Simulation summary

PBE0-D3(BJ)//ωB97X-D3(BJ) run on the gas-phase dissociation aniline → Ph + NH2 (remark: not checked against measurements) finished: bond dissociation energy at 0 K = 4.40 eV
ωB97M-V//ωB97X-D3(BJ) run on removal of one chlorine atom from an isolated CHCl₂Br molecule to leave CHClBr (remark: not checked against measurements) finished: bond dissociation energy at 0 K = 3.19 eV
ωB97M-V//ωB97X-D3(BJ) run on removal of one hydrogen atom from an isolated TiH₂ molecule to leave TiH (remark: not checked against measurements) finished: bond dissociation energy at 0 K = 2.75 eV
r²SCAN-D4//ωB97X-D3(BJ) run on the gas-phase dissociation As(SiMe3)Cl2 → AsCl2 + SiMe3 (remark: not checked against measurements) finished: bond dissociation energy at 0 K = 2.56 eV